DFT results

MoH* + H* → Mo* + H₂* on Mo(321) by rev-vdW-DF2 (remark: this method missed its lab check; probably too high; no saddle, and the path may rise further) → energy of the proposed path's top above the separately adsorbed reactants 1.08 eV